Computed values

| Crystal | Space group | System | Functional | Remark | Result |
|---|---|---|---|---|---|
| InAlP2 | #160 | lattice parameters set to GaAlP2 values | GGA-PBE | - | mean distance to the closest neighbouring atom 2.337 Å; average In-site bond length (4 nearest neighbors) 2.448 Å |
| Ta2Te3S | - | sheet | GGA-PBEsol | - | mean distance to the closest neighbouring atom 2.601 Å; thickness d from the bottommost to the topmost atom 3.818 Å; a-axis length 3.533 Å; unit cell dimension b 6.164 Å; average Ta-site bond length (6 nearest neighbors) 2.706 Å |
| nickel selenide | #194 | lattice parameters set to NiS values | GGA-PBEsol | - | mean distance to the closest neighbouring atom 2.340 Å; average Se-site bond length (6 nearest neighbors) 2.340 Å |
| Na2TlBC2 | #187 | - | GGA-PBEsol | doubtful | mean distance to the closest neighbouring atom 2.249 Å; a-axis length 3.465 Å; average Tl-site bond length (3 nearest neighbors) 2.000 Å |